Simulation summary

Calculations on Cd2BeO3 in Cmc21 with HSE06 yield a formation enthalpy of -1.58 eV/atom.
With r2SCAN, we obtain for monoclinic CoMnO5B in P21/c a formation enthalpy of -1.92 eV/atom.